formula & case & functional & remark & result \\
\hline
Si(OMe)4 adsorbed on α-cristobalite SiO2(101) with 4.9 single silanols per nm² & coverage 0.61 per nm², intact & r2SCAN+rVV10 & - & net Bader charge on the adsorbate 0.05 e; vacuum level shift on adsorption -0.79 eV \\
hexafluoroacetylacetone (enol) adsorbed on bare α-Al2O3(0001) & coverage 0.73 per nm², intact & r2SCAN+rVV10 & at best metastable, as a reacted form is lower in r2SCAN+rVV10; a bond of the surface opens & net Bader charge on the adsorbate -0.44 e; vacuum level shift on adsorption -0.01 eV \\
W(CO)_ads on tungsten (110) & - & rev-vdW-DF2 & - & net Bader charge on the adsorbate -0.55 e; work function change on adsorption (one adsorbate per 1.14 nm²) -0.14 eV; highest harmonic wavenumber of the adsorbate 1611 cm-1 \\
aniline adsorbed on fluorinated bixbyite In2O3(111), with 3.4 bridging F per nm² & coverage 0.56 per nm², intact & r2SCAN+rVV10 & - & net Bader charge on the adsorbate 0.17 e; vacuum level shift on adsorption -0.55 eV \\
Ru(CO)3_ads on ruthenium (0001) & - & rev-vdW-DF2 & - & net Bader charge on the adsorbate -0.86 e; work function change on adsorption (one adsorbate per 1.02 nm²) 0.37 eV; highest harmonic wavenumber of the adsorbate 1784 cm-1 \\
acetic acid adsorbed on GaN(0001), with OH on three in four of the top Ga atoms and H2O on the rest & coverage 0.95 per nm², intact & r2SCAN+rVV10 & the slab has an unscreened polarization field; the surface is metastable, as it has a lower form & net Bader charge on the adsorbate -0.04 e; vacuum level shift on adsorption 0.05 eV \\
P2_ads on iridium (211) & - & rev-vdW-DF2 & a pose with a barely broken bond is lower; some starts fell apart, so it may be short-lived & net Bader charge on the adsorbate 0.33 e; work function change on adsorption (one adsorbate per 1.09 nm²) -0.12 eV; highest harmonic wavenumber of the adsorbate 352 cm-1 \\
adsorbed F atom on the Al-terminated RuAl(100) surface precovered with 4.7 I atoms/nm² & 1.07 nm² cell & rev-vdW-DF2 & - & net Bader charge on the adsorbate -0.91 e; work function change on adsorption 0.18 eV; highest harmonic wavenumber of the adsorbate 559 cm-1 \\
CCC(C)O_ads on molybdenum (110) & - & rev-vdW-DF2 & - & net Bader charge on the adsorbate -2.64 e; work function change on adsorption (one adsorbate per 1.12 nm²) 0.18 eV; highest harmonic wavenumber of the adsorbate 1229 cm-1 \\
Hf/N-terminated HfN(100) with adsorbed Hf(NH3)Cl2 & - & rev-vdW-DF2 & the program warned about an electronic state & net Bader charge on the adsorbate -0.34 e; work function change on adsorption (one adsorbate per 1.03 nm²) -0.57 eV; highest harmonic wavenumber of the adsorbate 3452 cm-1 \\
H2O adsorbed on TiN(111), with a full layer of F in the places of the next N & coverage 1.08 per nm², intact & r2SCAN+rVV10 & an idealized termination & net Bader charge on the adsorbate 0.01 e; work function change on adsorption 0.04 eV \\
ZrCl4 adsorbed on the bare (0001) facet of Co & coverage 1.19 per nm², intact & r2SCAN+rVV10 & - & net Bader charge on the adsorbate -0.64 e; work function change on adsorption -0.36 eV; magnitude of the adsorbate's Hirshfeld spin moment 0.35 μB \\
H2O/Cl/Si0.5Ge0.5(100)-(2×1) with 1 ML Cl, i.e. one Cl per surface dimer atom & coverage 0.82 per nm², intact & r2SCAN+rVV10 & one random arrangement of the alloy & net Bader charge on the adsorbate -0.02 e; vacuum level shift on adsorption -0.21 eV \\
HI on clean CoSi2(111) with a Si-Co-Si trilayer termination & coverage 0.91 per nm², intact & r2SCAN+rVV10 & at best metastable, as a reacted form is lower in r2SCAN+rVV10 & net Bader charge on the adsorbate 0.14 e; work function change on adsorption -0.69 eV \\
SiHCH3 adsorbed on Cu(111) & - & rev-vdW-DF2 & - & net Bader charge on the adsorbate 0.19 e; work function change on adsorption (one adsorbate per 0.9 nm²) -0.63 eV; highest harmonic wavenumber of the adsorbate 3037 cm-1 \\
RuO4 adsorbed on β-Si3N4(0001) with 6.0 F and 6.0 NH per nm² & coverage 0.67 per nm², intact & r2SCAN+rVV10 & the gap nearly closes, so it's sensitive to the cell and method & net Bader charge on the adsorbate -0.01 e; vacuum level shift on adsorption -0.06 eV \\
atomic H adsorbed on hydroxylated monoclinic HfO2(-111), with 2.3 terminal OH, 2.3 bridging OH and 2.3 H2O per nm² & coverage 0.76 per nm² & r2SCAN+rVV10 & - & net Bader charge on the adsorbate 0.48 e; vacuum level shift on adsorption 0.12 eV; magnitude of the adsorbate's Hirshfeld spin moment 0.09 μB \\
Al(N(CH3)3) adsorbed on Al-terminated Al3Ti(110) & - & rev-vdW-DF2 & - & net Bader charge on the adsorbate 0.20 e; work function change on adsorption (one adsorbate per 1.4 nm²) -1.23 eV; highest harmonic wavenumber of the adsorbate 3036 cm-1 \\
SiHCH3 on (131)-oriented C54 TiSi2 with a mixed Si/Ti terminating layer (crystal axes chosen so that a < b < c) & - & rev-vdW-DF2 & - & net Bader charge on the adsorbate -0.27 e; work function change on adsorption (one adsorbate per 1.11 nm²) -0.15 eV; highest harmonic wavenumber of the adsorbate 3027 cm-1 \\
Al(N(CH3)2)Cp adsorbed on Al-terminated θ-CuAl2(001) & - & rev-vdW-DF2 & - & net Bader charge on the adsorbate 0.03 e; work function change on adsorption (one adsorbate per 1.46 nm²) -0.23 eV; highest harmonic wavenumber of the adsorbate 3133 cm-1 \\
HCOOH adsorbed on H-terminated Si(110), with one H on each top Si atom & coverage 0.80 per nm², intact & r2SCAN+rVV10 & at best metastable, as a reacted form is lower in r2SCAN+rVV10 & net Bader charge on the adsorbate -0.02 e; vacuum level shift on adsorption -0.05 eV \\
atomic O adsorbed on Rh(111) precovered with 9.9 O per nm² & 1.01 nm² cell & rev-vdW-DF2 & - & net Bader charge on the adsorbate -0.66 e; work function change on adsorption 0.04 eV; highest harmonic wavenumber of the adsorbate 493 cm-1 \\
MoO2(HCl)N adsorbed on Mo/N-terminated β-Mo2N(001) & - & rev-vdW-DF2 & some starts fell apart, so it may be short-lived & net Bader charge on the adsorbate -1.49 e; work function change on adsorption (one adsorbate per 1.08 nm²) -0.11 eV; highest harmonic wavenumber of the adsorbate 2798 cm-1 \\
SOCl2 on bare TiO2 anatase (101) & coverage 0.86 per nm², intact & r2SCAN+rVV10 & - & net Bader charge on the adsorbate -0.01 e; vacuum level shift on adsorption -0.18 eV \\